Calculated properties

* Ir adatom bearing a cyclic CH2CHCHCHCHCH ligand on Ir(100): rev-vdW-DF2 (remark: this method missed its lab check) formation energy referenced to solid Ir and gas-phase CH4 and H2 4.76 eV
* Ge on Si's site near the interface of HfO2/SiO2 on Si(001), 0.7 Å into the amorphous SiO2 from interface 2, the first interface of SiO2 with HfO2, at a site bonded to 4 O, Fermi level at the VBM of Si, against Ge and Si: HISS (remark: one site in one model; includes a wider rearrangement of the stack; not converged with the cell's size; not checked against measurements) formation energy of the -1 charge state 4.96 eV, formation energy of the -2 charge state 4.73 eV
* Na at an interstitial site near the interface between (001)-oriented silicon and its SiO2 overlayer in model 2, 0.3 Å into the amorphous SiO2 from interface 1, bonded to 5 O at charge +1, Fermi level at the VBM of Si, against bcc Na: r2SCAN (remark: one site in one model; not checked against measurements) formation energy of the +1 charge state -1.90 eV
* Zr(cyclo[C(CH2)CHCHCHCH])(MeCp) adsorbed on Si-terminated ZrSi2(021) (axes c < a < b): optB88-vdW//rev-vdW-DF2 (remark: the same calculation in rev-vdW-DF2 missed its lab check) formation energy referenced to solid Zr and gas-phase CH4 and H2 9.00 eV
* SiH3SiH2(ads) on I-precovered Mo(110) with an I areal density of 5.3 × 10^14 cm⁻², slab cell with a surface area of 1.12 nm²: optB88-vdW//rev-vdW-DF2 (remark: the same calculation in rev-vdW-DF2 missed its lab check on clean surfaces; the layer rearranges into a higher form than its reference, and a lower one may exist; an adsorbate has partly split; an adsorbed state may be short-lived) formation energy with SiH4(g) and H2(g) as reference states -1.39 eV, change in adsorption energy relative to the clean surface (positive = weaker binding) 0.70 eV
* Rh(cyclo[CH2CHCHCHCHCH])(EtCp) adsorbed on Rh(100): optB88-vdW//rev-vdW-DF2 (remark: the same calculation in rev-vdW-DF2 missed its lab check; an adsorbate's ring lies on the surface, and has nearly left its metal; some starts fell apart, so it may be short-lived) formation energy referenced to solid Rh and gas-phase CH4 and H2 9.05 eV
* interstitial H near the interface of SiO2 on the polar faces of GaN, 1.8 Å into the amorphous SiO2 from interface 1, the Ga face, (0001), of GaN against SiO2, bonded to 1 O at charge +1, bonded to 1 Ga at charge -1, Fermi level at the VBM of GaN, against H2 molecules: r2SCAN (remark: one site in one model; not checked against measurements) formation energy of the +1 charge state -1.92 eV, formation energy of the -1 charge state 1.82 eV
* near-interface V_O for SiO2 on polar 4H-SiC faces, model 3, 3.8 Å into the amorphous SiO2 from interface 1, the Si face, (0001), of 4H-SiC against SiO2, at a site bonded to 2 Si, Fermi level at the VBM of 4H-SiC, against O2 molecules: HSE06 (remark: one site in one model; not checked against measurements) formation energy of the 0 charge state 5.61 eV
* interstitial H atom near the interface of an Al2O3 layer on Ge(001), 2.2 Å into the amorphous Al2O3 from interface 2, the lower (001) face of Ge against Al2O3, bonded to 1 O at charge +1, bonded to 1 O at charge -1, Fermi level at the VBM of Ge, against H2 molecules: HISS (remark: one site in one model; not checked against measurements) formation energy of the +1 charge state -1.21 eV
* an O vacancy near the interface of amorphous Al2O3 on β-Ga2O3(-201), 1.1 Å into the β-Ga2O3 from interface 1, at a site bonded to 3 Ga, Fermi level at the VBM of β-Ga2O3, against O2 molecules: r2SCAN (remark: one site in one model; not checked against measurements) formation energy of the +1 charge state 3.23 eV, formation energy of the 0 charge state 4.37 eV
* SiH3SiH2SiH2 adsorbed on Si-terminated NbSi2(10-12) precovered with 16.9 Nb per nm², slab cell with a surface area of 1.53 nm²: rev-vdW-DF2 (remark: this method missed its lab check on clean surfaces; the surface itself rearranges; the layer rearranges into a lower form than its reference; an adsorbed state may be short-lived; the layer is metastable) formation energy with SiH4(g) and H2(g) as reference states -3.99 eV
* hydrogen at an interstitial site near the junction of orthorhombic-phase Hf0.5Zr0.5O2(100) and amorphous Al2O3, 0.1 Å into the amorphous Al2O3 from interface 1, bonded to 1 O at charge +1, bonded to 2 Al at charge -1, Fermi level at the VBM of orthorhombic Hf0.5Zr0.5O2, against H2 molecules: r2SCAN (remark: one site in one model; not checked against measurements) formation energy of the +1 charge state -2.30 eV
* interstitial H near the interface of Hf0.5Zr0.5O2/SiO2 on Si(001), 0.7 Å into the amorphous SiO2 from interface 1, the upper (001) face of Si against SiO2, bonded to 2 Si at charge +1, bonded to 1 Si at charge -1, Fermi level at the VBM of Si, against H2 molecules: HISS (remark: one site in one model; not converged with the cell's size; its depth differs with its charge; not checked against measurements) formation energy of the -1 charge state 2.28 eV
* Sn on Si's site near the interface of pseudomorphic Si0.75Ge0.25 on Si(001), 2.0 Å into the Si from interface 1, at a site bonded to 4 Si, Fermi level at the VBM of Si0.75Ge0.25, against grey Sn and Si: HSE06 (remark: one site in one model; a hybrid's energy for a metal is a doubtful reference; not checked against measurements) formation energy of the 0 charge state 0.59 eV
* Hf(CH3)(NH3)Cp2 adsorbed on Hf/N-terminated HfN(100): optB88-vdW//rev-vdW-DF2 (remark: the same calculation in rev-vdW-DF2 missed its lab check) formation energy relative to Hf(s), CH4(g), NH3(g) and H2(g) 9.03 eV
* an O vacancy holding one H in amorphous In-Ga-Mg oxide (In:Ga:Mg = 1:1:1), mean over sites, Fermi level at the conduction band minimum, against ½O2 and ½H2: HISS (remark: a learned potential made the glass; not checked against measurements; some of its traps are shallow in r2SCAN, and may ionise in a larger cell) energy required to form the defect in charge state -1 4.20 eV
* interstitial H near the HfO2/Ga-terminated GaAs(001) interface, 2.5 Å into the GaAs from interface 2, the lower cation-terminated (001) face of GaAs against HfO2, bonded to 1 As at charge +1, bonded to 1 Ga at charge -1, Fermi level at the VBM of GaAs, against H2 molecules: HISS (remark: one site in one model; not checked against measurements) formation energy of the +1 charge state 0.29 eV, formation energy of the 0 charge state 1.62 eV
* O_i point defect near the interface of a-Al2O3 on a-InGaZn4O7, interface 2, depth 6.4 Å (a-InGaZn4O7), coordinated by 3 In at charge 0 and by 3 In at charge -2, EF = a-InGaZn4O7 VBM, O2 reference molecules: r2SCAN (remark: one site in one model; its depth differs with its charge; not checked against measurements) formation energy of the -1 charge state 1.75 eV
* H_i near the HfO2/GaN(0001) interface, 1.2 Å into the GaN from interface 1, the Ga face, (0001), of GaN against HfO2, bonded to 1 N at charge +1, bonded to 1 Ga + 1 Hf at charge -1, Fermi level at the VBM of GaN, against H2 molecules: HISS (remark: one site in one model; not checked against measurements) formation energy of the +1 charge state -1.47 eV
* adsorbed H atom on δ-phase Ni2Si(100) (setting b < a < c) with Ni termination and a precoverage of 5.7 CO per nm², slab cell with a surface area of 1.05 nm²: optB88-vdW//rev-vdW-DF2 (remark: the same calculation in rev-vdW-DF2 missed its lab check on clean surfaces) formation energy E_f with respect to gaseous H2 -0.13 eV, change in adsorption energy relative to the clean surface (positive = weaker binding) 0.08 eV
* Si vacancy close to the SiO2/strained Si0.75Ge0.25(110) interface (in-plane lattice constant of Si), d = 0.8 Å from interface 2 into Si0.75Ge0.25, O_1Si_3 coordination, Fermi level at the Si0.75Ge0.25 valence-band maximum, Si reference: HISS (remark: one site in one model; includes a wider rearrangement of the stack; its rebonding leaves an atom further out short of a bond; not converged with the cell's size; not checked against measurements) formation energy of the +2 charge state 3.71 eV
* interstitial O in amorphous In-Zn oxide (In:Zn = 5:1), at a site where it rests at charge 0 as a peroxide ion, with O bonded to In at 2.19 Å, In at 2.20 Å, In at 2.64 Å, and O bonded to In at 2.13 Å, In at 2.29 Å, Fermi level at the conduction band minimum, against ½O2: HSE06 (remark: a learned potential made the glass; not checked against measurements, and a related check on crystals missed; one site in one model) energy required to form the defect in charge state -2 -0.33 eV
* Ir(CO)2 adsorbed on Si-terminated IrSi(011) (axes b < a < c) precovered with 15.3 Si per nm², slab cell with a surface area of 1.57 nm²: r2SCAN+rVV10//rev-vdW-DF2 (remark: the same calculation in rev-vdW-DF2 missed its lab check on clean surfaces; the surface itself rearranges; the layer rearranges into a lower form than its reference; an adsorbed state may be short-lived; the layer is metastable) formation energy relative to Ir(s), CH4(g), H2O(g) and H2(g) 1.95 eV, change in adsorption energy relative to the clean surface (positive = weaker binding) -0.53 eV
* V_O defect in the interface region of a-La2O3 on a-HfO2, at a depth of 1.2 Å in amorphous La2O3 from interface 1, with 1 Hf and 3 La nearest neighbors, EF = E_VBM of a-La2O3, relative to molecular O2: HISS (remark: one site in one model; not checked against measurements) formation energy of the +1 charge state 2.74 eV, formation energy of the 0 charge state 6.86 eV, formation energy of the -1 charge state 11.75 eV, formation energy of the -2 charge state 16.93 eV
* SiIOCH3 adsorbed on the Si-terminated HfSi(210) surface (b < c < a): optB88-vdW//rev-vdW-DF2 (remark: the same calculation in rev-vdW-DF2 missed its lab check) formation energy relative to CH4(g), H2O(g), SiH4(g), HI(g) and H2(g) -2.05 eV
* an O vacancy holding one H in amorphous In-W-Zn oxide (In:W:Zn = 3:1:2), mean over sites, Fermi level at the conduction band minimum, against ½O2 and ½H2: r2SCAN (remark: a learned potential made the glass; not checked against measurements; single trapped electrons weren't searched, and may be lower in hybrids) energy required to form the defect in charge state +1 3.34 eV
* V_O defect in the interface region of a-La2O3 on a-SiO2, 2.9 Å into a-La2O3 from interface 2, 4 La neighbors, EF = E_VBM(a-La2O3), O2 molecule reference: HSE06 (remark: one site in one model; includes a wider rearrangement of the stack; not converged with the cell's size; not checked against measurements) formation energy of the 0 charge state 6.23 eV
* a Ga vacancy near the interface of SiO2 on the polar faces of Al0.25Ga0.75N, 0.8 Å into the Al0.25Ga0.75N from interface 1, the metal face, (0001), of Al0.25Ga0.75N against SiO2, at a site bonded to 3 N + 1 O, Fermi level at the VBM of Al0.25Ga0.75N, against α-Ga: r2SCAN (remark: one site in one model; includes a wider rearrangement of the stack; not converged with the cell's size; not checked against measurements) formation energy of the -1 charge state 8.05 eV, formation energy of the -3 charge state 11.63 eV
* SiH3SiH2 adsorbed on Si-terminated Mo3Si(110) precovered with 5.9 I per nm², slab cell with a surface area of 1.35 nm²: r2SCAN+rVV10//rev-vdW-DF2 (remark: the same calculation in rev-vdW-DF2 missed its lab check on clean surfaces) formation energy with SiH4(g) and H2(g) as reference states 0.01 eV
* V_O filled by one H in amorphous In-Ta-O, In:Ta = 5:1, averaged over sites, EF = CBM, ½O2 and ½H2 references: HISS (remark: a learned potential made the glass; not checked against measurements; single trapped electrons weren't searched, and may be lower in hybrids) energy required to form the defect in charge state +1 3.86 eV
* hydrogen-occupied oxygen vacancy (one H) in a-Ga-Sn-Zn-O, metal atomic ratio Ga:Sn:Zn = 1:2:4, averaged over sites, EF = CBM, ½O2 and ½H2 references: HSE06 (relaxed in HSE06) (remark: a learned potential made the glass; not checked against measurements; some of its traps are shallow in r2SCAN, and may ionise in a larger cell; at some sites another trap is over 1 eV lower) energy required to form the defect in charge state -1 3.82 eV
* O_i near the SiO2/Si-strained Si0.5Ge0.5(001) interface, 0.9 Å into the Si0.5Ge0.5 from interface 2, bonded to 1 Ge + 1 Si at charge 0, bonded to 2 Si at charge -2, Fermi level at the VBM of Si0.5Ge0.5, against O2 molecules: HISS (remark: one site in one model; not checked against measurements) formation energy of the 0 charge state -3.38 eV